DFT results

| formula | space group | case | method | minimum Br-N distance [Å] | minimum Br-Ta distance [Å] | off-center displacement of Br from the vacancy at the nearest ideal Ta site [Å] |
|---|---|---|---|---|---|---|
| tantalum nitride (TaN) | P6̄m2 | bromine trapped by the tantalum vacancy, Br adjacent to 6 N and 7 Ta | r2SCAN meta-GGA | 2.37 | 2.59 | 0.23 |